Calculated properties

O3-NaRhO2 by MACE-MPA-0 (machine-learned potential) -> formation enthalpy -1.25 eV/atom
InB3P4 [P-43m, cubic] by DFT (PBEsol) -> formation enthalpy 0.04 eV/atom
MgSnP [P4/nmm, tetragonal] by r²SCAN+D3(BJ) (remark: doubtful: it includes the strain energy of another functional's geometry) -> formation enthalpy -0.32 eV/atom
CdSnS2 [R3m, rhombohedral] by r2SCAN meta-GGA (remark: doubtful: it includes the strain energy of another functional's geometry) -> formation enthalpy -0.45 eV/atom
La3Zn2Ag [P-3m1, trigonal] by DFT (PBE) (remark: doubtful: it includes the strain energy of another functional's geometry) -> formation enthalpy -0.22 eV/atom
Cu4ICl3 [P-43m, cubic] by PET-OMAD-S (machine-learned potential) -> formation enthalpy -0.35 eV/atom
GaBP2 [P3m1, trigonal] by WC -> formation enthalpy -0.15 eV/atom
Ba3Li [Fm-3m] by PET-OMAD-S (machine-learned potential) -> formation enthalpy 0.10 eV/atom
Pb2SnSSe2 [I4mm, tetragonal] by PET-OMat-S (machine-learned potential) -> formation enthalpy -0.51 eV/atom
WGeSi [I4mm, tetragonal] by PET-OMAD-S (machine-learned potential) -> formation enthalpy -0.22 eV/atom
LuNi2Ga2 [I4/mmm, tetragonal] by PET-OMat-S (machine-learned potential) -> formation enthalpy -0.51 eV/atom
ZrTaCN [P4/mmm, tetragonal] by PET-OMAD-S (machine-learned potential) -> formation enthalpy -1.27 eV/atom
rock-salt InTe by AM05 -> formation enthalpy -0.31 eV/atom [experimental value: InTe (I4/mcm): formation enthalpy = -17.2 kcal/mol (298 K)]
Al4AsSb3 [P-4m2] by DFT (PBEsol) -> formation enthalpy -0.17 eV/atom
NbRh [P4/mmm, tetragonal] by PET-OMAD-S (machine-learned potential) -> formation enthalpy -0.42 eV/atom
TiWN [P4/nmm, tetragonal] by r2SCAN meta-GGA -> formation enthalpy -0.34 eV/atom
WMoC [I41md, tetragonal] by DFT (PBEsol) -> formation enthalpy -0.10 eV/atom
TiPdSi [P4/nmm, tetragonal] by DFT (PBEsol) -> formation enthalpy -0.42 eV/atom
BeHfSi [P63/mmc, hexagonal] by DFT-LDA -> formation enthalpy -0.71 eV/atom
WC-type NbN by revPBE (remark: doubtful: it includes the strain energy of another functional's geometry) -> formation enthalpy -1.21 eV/atom [experimental value: NbN (phase not stated): formation enthalpy = -59 kcal/mol (298 K)]
CaBe2Sb2 [P-3m1, trigonal] by DFT (PBEsol) -> formation enthalpy -0.29 eV/atom
ScAgSn [F-43m] by WC (remark: doubtful: it includes the strain energy of another functional's geometry) -> formation enthalpy -0.51 eV/atom
Hf2TiC3 [P-3m1, trigonal] by vdW-DF2 -> formation enthalpy -1.00 eV/atom
In2GaAs3 [I-4m2, tetragonal] by DFT (PBE) -> formation enthalpy -0.26 eV/atom